formula & symmetry & theory & result \\
\hline
LaSbSe & P4/nmm & r²SCAN+rVV10 & absorptive part of the interband relative permittivity at 3 eV 7.7; absorptive part of the interband relative permittivity at 5 eV 9.6 \\
Y2RhIr3Ga4 & P-4m2 & r2SCAN meta-GGA & absorptive part of the interband relative permittivity at 0.5 eV 52; absorptive part of the interband relative permittivity at 0.75 eV 38; absorptive part of the interband relative permittivity at 1 eV 35; absorptive part of the interband relative permittivity at 1.25 eV 22; absorptive part of the interband relative permittivity at 1.5 eV 27; absorptive part of the interband relative permittivity at 2 eV 20 \\
BeAlB & F4̄3m & r2SCAN meta-GGA & absorptive part of the interband relative permittivity at 3 eV 4.0; absorptive part of the interband relative permittivity at 5 eV 35 \\
BiNiTe & Pmn2₁ & r2SCAN meta-GGA & absorptive part of the interband relative permittivity at 3 eV 16; absorptive part of the interband relative permittivity at 5 eV 6.3 \\
Sr₃Ir₈B₆ & Fmmm & r2SCAN meta-GGA & absorptive part of the interband relative permittivity at 0.5 eV 20; absorptive part of the interband relative permittivity at 0.75 eV 20; absorptive part of the interband relative permittivity at 1 eV 21; absorptive part of the interband relative permittivity at 1.25 eV 21; absorptive part of the interband relative permittivity at 1.5 eV 20; absorptive part of the interband relative permittivity at 2 eV 18 \\
LaGe₃ & P6₃/mmc & r2SCAN meta-GGA & absorptive part of the interband relative permittivity at 0.5 eV 34; absorptive part of the interband relative permittivity at 0.75 eV 26; absorptive part of the interband relative permittivity at 1 eV 25; absorptive part of the interband relative permittivity at 1.25 eV 28; absorptive part of the interband relative permittivity at 1.5 eV 28; absorptive part of the interband relative permittivity at 2 eV 26 \\
Pt₂GaSi₂ & P6₃/mmc & r2SCAN meta-GGA & absorptive part of the interband relative permittivity at 0.5 eV 47; absorptive part of the interband relative permittivity at 0.75 eV 34; absorptive part of the interband relative permittivity at 1 eV 25; absorptive part of the interband relative permittivity at 1.25 eV 21; absorptive part of the interband relative permittivity at 1.5 eV 13; absorptive part of the interband relative permittivity at 2 eV 9.5 \\
Hf₂ZrNbN & P4/mmm & r2SCAN meta-GGA & absorptive part of the interband relative permittivity at 3 eV 16; absorptive part of the interband relative permittivity at 5 eV 7.3 \\